Calculated properties

According to DFT-r2SCAN, strontium digermanide [R$\bar{3}$m, #166] has a formation energy of -0.54 eV per atom.
According to DFT-r2SCAN, VPtS$_{2}$ [P6$_{3}$/mmc, #194] has a formation energy of -0.82 eV per atom.
At the DFT-r2SCAN level, Rh$_{2}$NiScB [P4/mmm, #123] shows a formation energy of -0.75 eV per atom.
At the DFT-r2SCAN level, SnAl$_{2}$Au$_{2}$ [I4/mmm, #139] shows a formation energy of -0.22 eV per atom.
At the DFT-r2SCAN level, CdCe$_{2}$N$_{2}$Te$_{2}$ [P4$_{2}$/nmc, #137] shows a formation energy of -1.40 eV per atom.
At the DFT-r2SCAN level, Mn$_{2}$Ti$_{3}$Si$_{3}$ [Cmcm, #63] shows a formation energy of -0.61 eV per atom.
At the DFT-r2SCAN level, PuCu$_{2}$Rb$_{2}$S$_{4}$ [C2/m, #12] shows a formation energy of -1.30 eV per atom.
According to r2SCAN+U, Ca3Co2O6 [C2/c] has a formation energy of -2.35 eV per atom.
According to r2SCAN+rVV10, Ce$_{2}$CaCs$_{2}$S$_{6}$ [C2/m, #12] has a formation energy of -2.00 eV per atom.
According to DFT-r2SCAN, InMg$_{23}$Ba$_{6}$ [Fm$\bar{3}$m, #225] has a formation energy of -0.07 eV per atom.
At the r2SCAN+U+rVV10 level, Fe$_{2}$RbBr$_{6}$ [C2, #5] shows a formation energy of -0.95 eV per atom.
According to DFT-r2SCAN, CoThNaH$_{6}$ [F$\bar{4}$3m, #216] has a formation energy of -0.42 eV per atom.
At the DFT-r2SCAN level, OsSrLi$_{3}$N$_{3}$ [R$\bar{3}$, #148] shows a formation energy of -0.55 eV per atom.
At the r2SCAN+rVV10 level, MgCuBaTe$_{3}$ [Cmcm, #63] shows a formation energy of -1.01 eV per atom.
According to DFT-r2SCAN, Zn$_{4}$Ti [Imma, #74] has a formation energy of -0.17 eV per atom.
According to DFT-r2SCAN, InLaS$_{3}$ [Pnma, #62] has a formation energy of -1.63 eV per atom.
According to DFT-r2SCAN, Sn$_{3}$Sc$_{10}$Te$_{3}$ [P$\bar{6}$2m, #189] has a formation energy of -0.86 eV per atom.
At the DFT-r2SCAN level, Sc3PdIn3Ge2 [P-62m] shows a formation energy of -0.64 eV per atom.
At the DFT-r2SCAN level, Ti6GaSn [Amm2] shows a formation energy of -0.32 eV per atom.
According to DFT-r2SCAN, Al$_{4}$CuNi$_{15}$ [P4/mmm, #123] has a formation energy of -0.32 eV per atom.
According to r2SCAN+rVV10, C2H6OS [P21/c] has a formation energy of -0.30 eV per atom.
At the r2SCAN+rVV10 level, C2H8I3NSn [Pna21] shows a formation energy of -0.34 eV per atom.
According to DFT-r2SCAN, low-temperature monoclinic barium bismuthate [P2$_{1}$/c, #14] has a formation energy of -2.00 eV per atom.
At the DFT-r2SCAN level, Ga$_{2}$RhLa$_{2}$ [C2/m, #12] shows a formation energy of -0.76 eV per atom.